Computed values

harmonic transition-state theory on RPBE//rev-vdW-DF2 predicts that the reaction Ir(EtCp)(chd)* → Ir(EtCp)* + chd* on Ir(211) precovered with 1.6 (EtCp) per nm² (1.82 nm² cell, chd: 1,3-cyclohexadiene) (remark: an adsorbate's ring lies on the surface, and has nearly left its metal; may be too fast, as any rise to the separated fragments isn't counted; the reactant is unbound in this method, so this means little) has a base-10 logarithm of the forward reaction rate constant in s⁻¹ at 200 °C of 10.4, a base-10 logarithm of the forward reaction rate constant in s⁻¹ at 300 °C of 11.1 and a base-10 logarithm of the forward reaction rate constant in s⁻¹ at 400 °C of 11.5. harmonic transition-state theory on rev-vdW-DF2 predicts that the reaction SiH2I2* → SiHI2* + H* on Si-terminated C54-TiSi2(111) precovered with 5.9 I per nm² (1.36 nm² cell) (remark: this method missed its lab check on clean surfaces' barriers; the layer has a lower arrangement that the search missed; the surface itself rearranges; only an estimate, as no saddle converged) has a base-10 logarithm of the forward reaction rate constant in s⁻¹ at 200 °C of -0.5, a base-10 logarithm of the forward reaction rate constant in s⁻¹ at 300 °C of 1.7, a base-10 logarithm of the forward reaction rate constant in s⁻¹ at 400 °C of 3.2 and a log10 of the probability of reaction per impinging gas molecule at 300 °C, provided the layer does not block it of -11.0. harmonic transition-state theory on rev-vdW-DF2 predicts that dissociation of adsorbed cyclo[CHCHCHCHCHCHCHCH] into adsorbed cyclo[CCHCHCHCHCHCHCH] and adsorbed H on the Al/Cu-terminated η2-CuAl(001) slab (axis convention b < c < a) (remark: this method missed its lab check on barriers; a much lower path may exist) has a base-10 logarithm of the forward reaction rate constant in s⁻¹ at 200 °C of -4.1, a base-10 logarithm of the forward reaction rate constant in s⁻¹ at 300 °C of -1.0, a base-10 logarithm of the forward reaction rate constant in s⁻¹ at 400 °C of 1.2, a log10 of the site-normalized backward rate constant in s⁻¹ at unit coverages, 300 °C of 3.6 and a log10 of the reactive sticking probability at 300 °C of 0.0. harmonic transition-state theory on r²SCAN+rVV10//rev-vdW-DF2 gives the decomposition of SiH3Cl* to SiH3* + Cl* over silicon-terminated tetragonal WSi2(112) with preadsorbed fluorine (16.9 atoms/nm²) (slab cell with a surface area of 1.24 nm²) (remark: the same calculation in rev-vdW-DF2 missed its lab check on clean surfaces' barriers; the surface itself rearranges; the layer has a lower arrangement that the search missed; the layer rearranges into a higher form than its reference, and a lower one may exist; may include a further rebuilding of the surface) a base-10 logarithm of the forward reaction rate constant in s⁻¹ at 200 °C of -33.8, a base-10 logarithm of the forward reaction rate constant in s⁻¹ at 300 °C of -25.9 and a base-10 logarithm of the forward reaction rate constant in s⁻¹ at 400 °C of -20.4.